First-principles data

a shorted MIM structure with tantalum-terminated TaN(111) plates and a (100)-oriented P42/nmc Hf₀.₅Zr₀.₅O₂ dielectric (8 cation planes thick, ordered alloy, clamped to the polar phase's lattice, pseudocubic indices, fourfold axis in the plane along the polar phase's long axis, rock-salt TaN strained to fit the film, abrupt single-domain model) was studied in LDA on r2SCAN+rVV10 geometries (remark: not checked against measurements; some inner layers became distorted; an electrode reconstructed; an electrode reconstructed in the reference capacitor), where its energy relative to the same capacitor with a polar film equals 12 meV per formula unit.

Within PBEsol with a finer k-mesh on r2SCAN+rVV10 geometries, a shorted MIM capacitor with a monoclinic (P21/c) HfO₂(001) dielectric and Rh(110) electrodes (single-domain abrupt model, 8 cation planes, clamped to the polar phase's lattice, twofold axis a along the polar phase's long axis, fcc Rh strained to the film) (remark: not checked against measurements) is found to have an energy relative to the same capacitor with a polar film of -53 meV per formula unit.